DFT results

Calculations on the removal of one bromine atom from an isolated MoO₂Br molecule to leave MoO₂ with PBE0-D3(BJ)//ωB97X-D3(BJ) (remark: not checked against measurements) yield a bond dissociation energy at 0 K of 3.92 eV.